DFT results

sphalerite (zinc sulphide), platinum-on-zinc substitution ($\mathrm{Pt_{Zn}}$), 1/16 substitution | SevenNet-0 (machine-learned potential) | energy of substitution: 1.48 eV
Ta$_2$Nb$_4$As$_3$P$_3$ (P1), zirconium-on-niobium substitution ($\mathrm{Zr_{Nb}}$) (site 3 of 4), 1/16 substitution | DFT (PBEsol) (remark: doubtful: it relaxed to a cell whose proportions differ from the given one's by over 8%) | energy of substitution: -0.45 eV
Nb2Sn3S6Se4 (P1), Ta substituting for Sn (next to 4 S and 2 Se), 1 in 6 | rVV10 (remark: doubtful: it relaxed to a cell whose proportions differ from the given one's by over 8%) | energy of substitution: -1.61 eV
chalcopyrite silver aluminium selenide (I$\bar{4}$2d), sulfur-on-selenium substitution ($\mathrm{S_{Se}}$), 1/16 substitution | r2SCAN meta-GGA | energy of substitution: -0.34 eV
NbMo$_3$S$_3$Se$_5$ (Cm), bismuth-on-selenium substitution ($\mathrm{Bi_{Se}}$) (site 3 of 5), 1/10 substitution | mBEEF (remark: doubtful: it includes the strain energy of another functional's geometry) | energy of substitution: 2.04 eV
Ta6W5Al (C2/m), Cr substituting for W (site 3 of 3), 1 in 10 | PET-OMat-S (machine-learned potential) | energy of substitution: 0.38 eV
La6RhSb2 (P31m), Sn substituting for Sb, 1 in 6 | OFR2 (remark: doubtful: it includes the strain energy of another functional's geometry) | energy of substitution: 0.95 eV
Zn$_6$S$_5$Te (R3), selenium-on-sulfur substitution ($\mathrm{Se_{S}}$) (site 3 of 3), 1/20 substitution | HSE06 hybrid DFT | energy of substitution: 0.24 eV
Cd5Zn2S7 (P1), Hg substituting for Cd (site 5 of 5), 1 in 10 | DFT (PBEsol) | energy of substitution: 0.90 eV
Ti2AlN (P63/mmc), As substituting for Al, 1 in 8 | DFT (PBEsol) | energy of substitution: -0.33 eV
ZrNi$_2$Ge$_3$ (I4/mmm), tin-on-germanium substitution ($\mathrm{Sn_{Ge}}$) (7-fold site), 1/12 substitution | r2SCAN+rVV10 | energy of substitution: 0.56 eV
Sn$_3$GeS$_3$Se$_5$ (P3m1), indium-on-tin substitution ($\mathrm{In_{Sn}}$) (site 2 of 3), 1/12 substitution | MACE-MPA-0 (machine-learned potential) (remark: doubtful: it includes the strain energy of another functional's geometry) | energy of substitution: 0.19 eV
double perovskite MgLa$_2$GeO$_6$, tin-on-magnesium substitution ($\mathrm{Sn_{Mg}}$), 1/4 substitution | mBEEF (remark: doubtful: it includes the strain energy of another functional's geometry) | energy of substitution: 6.63 eV
InSbO$_3$, mercury-on-indium substitution ($\mathrm{Hg_{In}}$) in a sheet, 1/6 substitution | PET-OMat-S (machine-learned potential) | energy of substitution: 3.99 eV
Bi$_3$Se$_4$ (R$\bar{3}$m), gallium-on-bismuth substitution ($\mathrm{Ga_{Bi}}$) (site 2 of 2), 1/12 substitution | r2SCAN+D3(BJ) | energy of substitution: -0.56 eV
spinel zinc gallate (Fd$\bar{3}$m), rhodium-on-zinc substitution ($\mathrm{Rh_{Zn}}$), 1/4 substitution | PET-OMat-S (machine-learned potential) | energy of substitution: 4.46 eV
β-V2O5 (P21/m), K substituting for V (9-fold site), 1 in 8 | rVV10 | energy of substitution: 7.59 eV
IrPTe (Pca2$_1$), arsenic-on-phosphorus substitution ($\mathrm{As_{P}}$), 1/8 substitution | HSE06 hybrid DFT (remark: doubtful: it includes the strain energy of another functional's geometry) | energy of substitution: 0.25 eV
AgCu7 (P2/m), Au substituting for Cu (site 5 of 5), 1 in 28 | r2SCAN meta-GGA | energy of substitution: -0.14 eV
ScNbCo$_4$ (F$\bar{4}$3m), zinc-on-cobalt substitution ($\mathrm{Zn_{Co}}$), 1/16 substitution | MACE-MPA-0 (machine-learned potential) | energy of substitution: 0.28 eV
Sr2ZnTeO6 (C2/m), F substituting for O (5-fold site), 1 in 24 | DFT (PBEsol) | energy of substitution: -0.37 eV
HfSn$_3$S$_8$ (Pm), indium-on-tin substitution ($\mathrm{In_{Sn}}$) (site 2 of 3), 1/6 substitution | r2SCAN+D3(BJ) | energy of substitution: 0.58 eV
In4BiTe2 (I41/amd), Sn substituting for Bi, 1 in 4 | MS0 (remark: doubtful: it includes the strain energy of another functional's geometry) | energy of substitution: 0.13 eV
Ca2HfO4 (Pbam), Zr substituting for Hf, 1 in 4 | AM05 (remark: doubtful: it includes the strain energy of another functional's geometry) | energy of substitution: 0.32 eV
CaMo$_6$S$_8$ (R$\bar{3}$), phosphorus-on-sulfur substitution ($\mathrm{P_{S}}$) (next to 1 Ca and 3 Mo), 1/16 substitution | r2SCAN+D3(BJ) | energy of substitution: 2.05 eV
Zn3S2Te (R3m), Mg substituting for Zn (next to 3 S and 1 Te), 1 in 12 | PET-MAD-S 1.6+D3(BJ) (machine-learned potential) | energy of substitution: -1.34 eV
AgCuGa$_4$ (P4/mmm), lead-on-silver substitution ($\mathrm{Pb_{Ag}}$), 1/4 substitution | PET-MAD-S 1.6 (machine-learned potential) | energy of substitution: 0.72 eV
Sr$_2$CaCu$_2$ (P4/mbm), lanthanum-on-calcium substitution ($\mathrm{La_{Ca}}$), 1/6 substitution | r2SCAN+SOC (remark: doubtful: it includes the strain energy of another functional's geometry) | energy of substitution: 0.23 eV
MgB7 (C2/m), Pb substituting for B (site 2 of 5), 1 in 56 | r2SCAN meta-GGA | energy of substitution: 7.19 eV
Hg$_4$SSe$_2$Te (Pmm2), phosphorus-on-selenium substitution ($\mathrm{P_{Se}}$), 1/8 substitution | DFT (PBEsol) | energy of substitution: 0.98 eV
MnZnGa$_2$ (P4/mmm), copper-on-zinc substitution ($\mathrm{Cu_{Zn}}$), 1/8 substitution | DFT (PBEsol) | energy of substitution: -0.31 eV
B4 magnesium selenide, bismuth-on-magnesium substitution ($\mathrm{Bi_{Mg}}$), 1/24 substitution | AM05 (remark: doubtful: it includes the strain energy of another functional's geometry) | energy of substitution: 3.48 eV